r²SCAN gives Nb4C3N [Fmm2] a mean nearest-neighbour (NN) distance of carbon for a coordination number of 6 of 2.259 angstrom.